| crystal | system | method | remark | result |
|---|---|---|---|---|
| reaction MoCp(CO)2(NO)* + H* → Mo(CO)2(NO)* + CpH* on Mo(110) | - | rev-vdW-DF2 | this method puts whole depositions too far uphill | ΔE_rxn (species adsorbed separately) 0.87 eV |
| a-SiO2 with a surface OH coverage of 4.1 per nm² | reaction OH* + Hhfac → hfac* + H2O (Hhfac = hexafluoroacetylacetone (enol)), lateral cell area: 1.45 nm² | ωB97M-V//r2SCAN+rVV10 | not checked against measurements; one patch of a glass that a learned potential made; the slab has a lower form | final-state energy with products adsorbed, relative to reactants at infinite separation -0.47 eV; ΔEr for non-interacting reactants going to non-interacting products -0.12 eV; product desorption energy 0.35 eV |